Computed values

KScS2 (11-20) surface [R-3m, No. 166], thickness t = 5.7 Å
functional: DFT-r2SCAN
ionization potential: 4.56 eV

gallium monoarsenide, iridium replacing gallium, on 1 of 16 sublattice sites
functional: DFT-PBEsol
remark: doubtful: the moment doesn't fit the electron count, so bands are partly filled on this k-mesh
calculated gap between filled and empty levels: 0.000 eV